First-principles data

gaseous Cu(hfac)2⁺, triplet, cation of: bis(hexafluoroacetylacetonato)copper / PBE0-D3(BJ)//ωB97X-D3(BJ) (remark: the singlet is spin-contaminated, so the true gap is probably about twice this; a ground state's spin is unsure) / electronic energy of the singlet relative to the triplet 0.04 eV